DFT results

HSE06 on r2SCAN geometries predicts that an In atom (neighbours O at 2.14, 2.14, 2.19, 2.19, 2.20 and 2.31 Å; nearest metal Zn at 3.03 Å; 4.34 Å from the defect) at an O vacancy (charge +1; the missing O was bonded to 3 In; nearest metals In at 1.8 Å, In at 2.3 Å, In at 3.4 Å, In at 3.6 Å and In at 3.7 Å) in amorphous In-Zn oxide (In:Zn = 2:1) (remark: not checked against measurements; a learned potential made the glass; it may ionize in a larger cell; this method's Ga and In couplings were 30 to 70% too small in two measured radicals; the isotropic part lacks core polarization; this form is never the stable one in HSE06) has an isotropic ¹¹⁵In hyperfine coupling of 103 MHz, a principal ¹¹⁵In hyperfine value (smallest in size) of 99.0 MHz, a principal ¹¹⁵In hyperfine value (middle in size) of 100 MHz and a principal ¹¹⁵In hyperfine value (largest in size) of 109 MHz. HSE06 on r2SCAN geometries predicts that an In atom (neighbours O at 2.07, 2.13, 2.19, 2.20, 2.20 and 2.45 Å; nearest metal Zn at 2.93 Å; 4.3 Å from the defect) at interstitial H (charge 0; as H on metal; nearest metals Zn at 1.8 Å, Zn at 2.0 Å, In at 2.3 Å, Ga at 2.7 Å and Ga at 3.1 Å) in amorphous InGaZnO4 (cooled at 270 K/ps) (remark: a learned potential made the glass; this method's Ga and In couplings were 30 to 70% too small in two measured radicals; the isotropic part lacks core polarization; this form is never the stable one in HSE06) has an isotropic ¹¹⁵In hyperfine coupling of -57.1 MHz, a principal ¹¹⁵In hyperfine value (smallest in size) of -51.4 MHz, a principal ¹¹⁵In hyperfine value (middle in size) of -59.7 MHz and a principal ¹¹⁵In hyperfine value (largest in size) of -60.3 MHz. HSE06 on r2SCAN geometries predicts that an In atom (neighbours O at 2.07, 2.10, 2.16, 2.21, 2.41 and 2.47 Å; nearest metal Ga at 2.88 Å; 4.02 Å from the defect) at an O vacancy (charge +1; the missing O was bonded to 1 In and 2 Ga; nearest metals Ga at 1.7 Å, In at 2.1 Å, Ga at 2.5 Å, In at 3.1 Å and Ga at 3.6 Å) in In-Ga-O in the amorphous phase (In:Ga at. ratio 1:2) (remark: not checked against measurements; a learned potential made the glass; this method's Ga and In couplings were 30 to 70% too small in two measured radicals; the isotropic part lacks core polarization; this form is never the stable one in HSE06) has an isotropic ¹¹⁵In hyperfine coupling of 106 MHz, a principal ¹¹⁵In hyperfine value (smallest in size) of 104 MHz, a principal ¹¹⁵In hyperfine value (middle in size) of 104 MHz and a principal ¹¹⁵In hyperfine value (largest in size) of 110 MHz. r²SCAN predicts that an In atom (neighbours O at 2.08, 2.10, 2.14, 2.19 and 2.20 Å; nearest metal In at 3.13 Å; 2.27 Å from the defect) at an O vacancy (charge +1; the missing O was bonded to 2 In and 1 Zn; nearest metals In at 2.1 Å, In at 2.3 Å, Zn at 2.3 Å, In at 3.0 Å and In at 3.2 Å) in a-In–Ga–Zn–O with cation ratio In:Ga:Zn = 2:1:3 (remark: not checked against measurements; a learned potential made the glass; this method's Ga and In couplings were 30 to 70% too small in two measured radicals; the isotropic part lacks core polarization; this form is never the stable one in HSE06) has an isotropic ¹¹⁵In hyperfine coupling of 62.5 MHz, a principal ¹¹⁵In hyperfine value (smallest in size) of 54.2 MHz, a principal ¹¹⁵In hyperfine value (middle in size) of 55.8 MHz and a principal ¹¹⁵In hyperfine value (largest in size) of 77.5 MHz. LAK on r2SCAN geometries gives an In atom (neighbours O at 2.05, 2.07, 2.14, 2.15 and 2.40 Å; nearest metal In at 3.35 Å; 4.3 Å from the defect) at an O vacancy (charge +1; the missing O was bonded to 2 Ga and 1 Zn; nearest metals Ga at 1.7 Å, Ga at 1.8 Å, Zn at 2.0 Å, Ga at 2.7 Å and Zn at 3.4 Å) in a-In–Ga–Zn–O with cation ratio In:Ga:Zn = 1:3:2 (remark: not checked against measurements; a learned potential made the glass; the isotropic part lacks core polarization; this form is never the stable one in HSE06) an isotropic ¹¹⁵In hyperfine coupling of 38.5 MHz, a principal ¹¹⁵In hyperfine value (smallest in size) of 37.2 MHz, a principal ¹¹⁵In hyperfine value (middle in size) of 37.5 MHz and a principal ¹¹⁵In hyperfine value (largest in size) of 40.8 MHz. r²SCAN gives an In atom (neighbours O at 2.06, 2.09, 2.10, 2.32 and 2.41 Å; nearest metal Ga at 3.03 Å; 2.15 Å from the defect) at an O vacancy (charge +1; the missing O was bonded to 3 In; nearest metals In at 2.0 Å, In at 2.1 Å, In at 2.5 Å, Zn at 3.4 Å and Ga at 3.5 Å) in a-In–Ga–Zn–O with cation ratio In:Ga:Zn = 2:3:1 (remark: not checked against measurements; a learned potential made the glass; this method's Ga and In couplings were 30 to 70% too small in two measured radicals; the isotropic part lacks core polarization; this form is never the stable one in HSE06) an isotropic ¹¹⁵In hyperfine coupling of 924 MHz, a principal ¹¹⁵In hyperfine value (smallest in size) of 892 MHz, a principal ¹¹⁵In hyperfine value (middle in size) of 898 MHz and a principal ¹¹⁵In hyperfine value (largest in size) of 983 MHz. LAK on r2SCAN geometries predicts that an In atom (neighbours O at 2.06, 2.11, 2.13, 2.14 and 2.33 Å; nearest metal In at 3.16 Å; 5.13 Å from the defect) at an O vacancy (charge +1; the missing O was bonded to 1 Ga and 2 Zn; nearest metals Ga at 1.8 Å, Zn at 2.0 Å, Zn at 2.2 Å, In at 2.9 Å and Ga at 3.4 Å) in a-In–Ga–Zn–O with cation ratio In:Ga:Zn = 5:1:3 (remark: not checked against measurements; a learned potential made the glass; the isotropic part lacks core polarization; this form is never the stable one in HSE06) has an isotropic ¹¹⁵In hyperfine coupling of 41.0 MHz, a principal ¹¹⁵In hyperfine value (smallest in size) of 39.0 MHz, a principal ¹¹⁵In hyperfine value (middle in size) of 39.4 MHz and a principal ¹¹⁵In hyperfine value (largest in size) of 44.6 MHz. HSE06 on r2SCAN geometries gives an In atom (neighbours O at 2.03, 2.04, 2.08, 2.24 and 2.30 Å; nearest metal Zn at 3.01 Å; 5.35 Å from the defect) at an O vacancy (charge +1; the missing O was bonded to 1 In, 1 Ga and 2 Zn; nearest metals Ga at 1.9 Å, Zn at 2.0 Å, Zn at 2.4 Å, In at 2.6 Å and In at 3.4 Å) in a-In–Ga–Zn–O with cation ratio In:Ga:Zn = 3:1:2 (remark: not checked against measurements; a learned potential made the glass; this method's Ga and In couplings were 30 to 70% too small in two measured radicals; the isotropic part lacks core polarization; this form is never the stable one in HSE06) an isotropic ¹¹⁵In hyperfine coupling of 52.7 MHz, a principal ¹¹⁵In hyperfine value (smallest in size) of 51.0 MHz, a principal ¹¹⁵In hyperfine value (middle in size) of 51.2 MHz and a principal ¹¹⁵In hyperfine value (largest in size) of 56.0 MHz. r²SCAN gives an In atom (neighbours O at 2.07, 2.11, 2.12, 2.17 and 2.32 Å; nearest metal Zn at 3.05 Å; 4.99 Å from the defect) at an O vacancy (charge +1; the missing O was bonded to 2 In and 1 Zn; nearest metals In at 2.0 Å, Zn at 2.1 Å, In at 2.2 Å, In at 3.1 Å and In at 3.3 Å) in In-Zn-O in the amorphous phase (In:Zn at. ratio 1:1) (remark: not checked against measurements; a learned potential made the glass; it may ionize in a larger cell; this method's Ga and In couplings were 30 to 70% too small in two measured radicals; the isotropic part lacks core polarization; this form is never the stable one in HSE06) an isotropic ¹¹⁵In hyperfine coupling of 65.7 MHz, a principal ¹¹⁵In hyperfine value (smallest in size) of 63.8 MHz, a principal ¹¹⁵In hyperfine value (middle in size) of 64.2 MHz and a principal ¹¹⁵In hyperfine value (largest in size) of 69.0 MHz. r²SCAN gives an In atom (neighbours O at 2.11, 2.12, 2.16, 2.18, 2.27 and 2.54 Å; nearest metal In at 3.21 Å; 4.76 Å from the defect) at an O vacancy (charge +1; the missing O was bonded to 1 In and 2 Ga; nearest metals Ga at 1.9 Å, Ga at 2.0 Å, In at 2.5 Å, In at 2.9 Å and Ga at 3.2 Å) in amorphous In-Ga oxide (In:Ga = 1:1) (remark: not checked against measurements; a learned potential made the glass; it may ionize in a larger cell; this method's Ga and In couplings were 30 to 70% too small in two measured radicals; the isotropic part lacks core polarization; this form is never the stable one in HSE06) an isotropic ¹¹⁵In hyperfine coupling of 168 MHz, a principal ¹¹⁵In hyperfine value (smallest in size) of 163 MHz, a principal ¹¹⁵In hyperfine value (middle in size) of 164 MHz and a principal ¹¹⁵In hyperfine value (largest in size) of 177 MHz. HSE06 on r2SCAN geometries predicts that an In atom (neighbours O at 2.10, 2.19, 2.21 and 2.24 Å; nearest metal Zn at 3.06 Å; 2.08 Å from the defect) with the most spin in its sphere at an O vacancy (charge +1; the missing O was bonded to 2 In and 1 Ga; nearest metals In at 2.1 Å, Ga at 2.5 Å, In at 2.6 Å, Zn at 3.1 Å and In at 4.0 Å) in a-In–Ga–Zn–O with cation ratio In:Ga:Zn = 1:1:2 (remark: not checked against measurements; a learned potential made the glass; this method's Ga and In couplings were 30 to 70% too small in two measured radicals; the isotropic part lacks core polarization; this form is never the stable one in HSE06) has an isotropic ¹¹⁵In hyperfine coupling of 5225 MHz, a principal ¹¹⁵In hyperfine value (smallest in size) of 5139 MHz, a principal ¹¹⁵In hyperfine value (middle in size) of 5151 MHz and a principal ¹¹⁵In hyperfine value (largest in size) of 5383 MHz. HSE06 on r2SCAN geometries predicts that an In atom (neighbours O at 2.13, 2.16, 2.22, 2.24, 2.25, 2.28 and 2.45 Å; nearest metal Ga at 3.00 Å; 3.58 Å from the defect) at an O vacancy holding one H (charge 0; as H on metal; the missing O was bonded to 3 In and 1 Ga; nearest metals In at 1.8 Å, In at 2.4 Å, Ga at 2.5 Å, In at 3.5 Å and In at 3.6 Å) in a-In–Ga–Zn–O with cation ratio In:Ga:Zn = 2:1:1 (remark: not checked against measurements; a learned potential made the glass; this method's Ga and In couplings were 30 to 70% too small in two measured radicals; the isotropic part lacks core polarization; this form is never the stable one in HSE06) has an isotropic ¹¹⁵In hyperfine coupling of 73.2 MHz, a principal ¹¹⁵In hyperfine value (smallest in size) of 69.4 MHz, a principal ¹¹⁵In hyperfine value (middle in size) of 70.0 MHz and a principal ¹¹⁵In hyperfine value (largest in size) of 80.2 MHz.